{"compound": "V2GeSn", "space_group": "R3m", "method": "PBE", "density of states within about 0.2 eV of the Fermi level [states/eV per atom]": 0.905, "mean Fermi velocity [10⁵ m/s]": 3.025, "elastic constant C11 [GPa]": 67.80, "elastic constant C12 [GPa]": 122.7, "elastic constant C13 [GPa]": 35.77, "elastic constant C33 [GPa]": 111.6}
{"compound": "NiPtFe", "space_group": "P3m1", "system": "(11-20) plane strained biaxially by +1.6%", "method": "EAM (force field)", "energy relative to the unstrained cell [meV/atom]": 4.772, "mean in-plane stress, positive in tension [GPa]": 3.925}
{"compound": "Sn5C7Si4", "space_group": "P3m1", "method": "PET-OMAD-S (machine-learned potential)", "remark": "without LO-TO splitting", "highest zone-center phonon [cm⁻¹]": 1515}
{"compound": "SrAg4Se2I2", "space_group": "P4/mmm", "method": "PBEsol", "lowest optical phonon at the zone centre (negative if imaginary) [cm⁻¹]": -47.55}